{"compound": "MoWRh2Co4", "space_group": "Amm2", "method": "MACE-MPA-0 (machine-learned potential)", "formation enthalpy [eV atom⁻¹]": -0.1}
{"compound": "ZrB12", "space_group": "Fm-3m", "method": "r²SCAN+rVV10+SOC", "formation enthalpy [eV atom⁻¹]": -0.2}
{"compound": "Magnéli phase Ti9O17", "system": "biaxially strained by +2% in the (010) plane", "method": "PBEsol", "density of states within about 0.4 eV of the Fermi energy [states/eV per atom]": 0.522, "elastic strain energy [meV/atom]": 8.874, "⟨σ_∥⟩ (tension positive) [GPa]": 6.520}
{"compound": "NiCo2TiO6", "space_group": "R3", "method": "r2SCAN", "net spin moment [μB/atom]": 0.2}
{"compound": "Ag2Cu5", "space_group": "I4/mmm", "method": "EAM (force field)", "volume [Å³/atom]": 14}
{"compound": "Sn3SeTe2", "space_group": "I4/mmm", "system": "at a pressure of 4 GPa", "method": "mBEEF", "volume [Å³/atom]": 28}
{"compound": "YInS2", "space_group": "R-3m", "method": "r2SCAN", "m_h* (harmonic average over directions) [m0]": 0.314, "G_Hill [GPa]": 25.90, "VRH Young's modulus [GPa]": 65.65, "second-order elastic constant C11 [GPa]": 88.05, "second-order elastic constant C12 [GPa]": 24.37}
{"compound": "BaCoZnAl", "space_group": "R3m", "method": "SevenNet-0 (machine-learned potential)", "G_Hill [GPa]": 19.99, "VRH Young's modulus [GPa]": 52.74, "second-order elastic constant C11 [GPa]": 89.80, "second-order elastic constant C12 [GPa]": 35.76, "second-order elastic constant C13 [GPa]": 32.10, "second-order elastic constant C33 [GPa]": 65.04}
{"compound": "NpSO5", "system": "sheet, +3.6% biaxial strain in its plane", "method": "r2SCAN", "net spin moment [μB/atom]": 0.1}
{"compound": "MgBH5", "space_group": "C2/c", "method": "HSE06", "mean Mg-site bond distance (CN = 2) [angstrom]": 1.798}
{"compound": "TiNb3W3Al", "space_group": "R3", "system": "uniaxially strained by -0.75% along [11-20]", "method": "r2SCAN", "volume [Å³/atom]": 17}
{"compound": "Hf3NbC2Si2", "space_group": "P3m1", "method": "PET-OMat-S (machine-learned potential)", "lowest ω_opt(Γ) (< 0 if imaginary) [cm-1]": 68.11}
{"compound": "Ir2Sn", "space_group": "Pnma", "method": "N12", "formation enthalpy [eV atom⁻¹]": -0.1}
{"compound": "Pd2SnS6", "space_group": "C2/m", "method": "LDA", "calculated energy gap [eV]": 0.3}
{"compound": "Ta3Mo5", "space_group": "Imm2", "method": "BEEF-vdW", "density of states within about 0.2 eV of the Fermi energy [states/eV per atom]": 0.513}
{"compound": "IrAgCoCu", "space_group": "P3m1", "system": "in the IrRhCoCu lattice", "method": "PBEsol", "net spin moment [μB/atom]": 0.5}